Compound  Case  Theory  Remark  Result
gaseous FeCpH(CO)2  name: dicarbonyl(cyclopentadienyl)hydridoiron  ωB97X-D3(BJ)  -  shortest Fe-C distance (center to ligand) 1.764 Å; longest Fe-C distance (center to ligand) 2.100 Å; Fe-H distance (center to ligand) 1.485 Å; C-Fe-C angle 95 degrees; C-Fe-Cp angle 129 degrees; smallest C-Fe-H angle 83 degrees
gaseous Fe(CO)3(SMe2)⁺  doublet, cation of: tricarbonyl(dimethyl sulfide)iron  ωB97X-D3(BJ)  a ground state's spin is unsure  shortest Fe-C distance (center to ligand) 1.854 Å; longest Fe-C distance (center to ligand) 1.881 Å; Fe-S distance 2.282 Å; smallest C-Fe-C angle 89 degrees; largest C-Fe-C angle 179 degrees; smallest C-Fe-S angle 90 degrees
gaseous Fe(CO)3(NCMe)⁻  doublet, anion of: (acetonitrile)tricarbonyliron  ωB97X-D3(BJ)  -  shortest Fe-C distance (center to ligand) 1.763 Å; longest Fe-C distance (center to ligand) 1.774 Å; Fe-N distance 1.916 Å; smallest C-Fe-C angle 98 degrees; largest C-Fe-C angle 114 degrees; smallest C-Fe-N angle 107 degrees
gaseous Fe(C4H6)⁺  quartet, cation of: (butadiene)iron  ωB97X-D3(BJ)  -  shortest Fe-C distance (center to ligand) 2.183 Å; longest Fe-C distance (center to ligand) 2.190 Å
gaseous FeCp(CO)  name: carbonyl(cyclopentadienyl)iron  ωB97X-D3(BJ)  -  shortest Fe-C distance (center to ligand) 1.825 Å; longest Fe-C distance (center to ligand) 2.318 Å; C-Fe-Cp angle 138 degrees
gaseous Fe(CO)4(NH3)⁻  doublet, in loosely held pieces, anion of: amminetetracarbonyliron  ωB97X-D3(BJ)  -  shortest Fe-C distance 1.772 Å; Fe-N distance 3.992 Å
gaseous FeCp(NH2)⁻  quartet, anion of: amido(cyclopentadienyl)iron  ωB97X-D3(BJ)  -  shortest Fe-C distance (center to ligand) 2.263 Å; longest Fe-C distance (center to ligand) 2.516 Å; Fe-N distance 1.930 Å; Cp-Fe-N angle 177 degrees
gaseous Fe(allyl)2⁺  quartet, rearranged, cation of: bis(allyl)iron  ωB97X-D3(BJ)  -  shortest Fe-C distance 2.132 Å
gaseous Fe(dmbd)⁻  sextet, anion of: (2,3-dimethylbutadiene)iron  ωB97X-D3(BJ)  a ground state's spin is unsure; the ion may have a lower form  shortest Fe-C distance (center to ligand) 2.167 Å; longest Fe-C distance (center to ligand) 2.187 Å